First-principles data

At the r²SCAN+rVV10 level, Br3 Cl1 (space group P-1, no. 2) shows a ⟨q_Bader⟩(Br) of 0.08 e and a ⟨q_Bader⟩(Cl) of -0.23 e.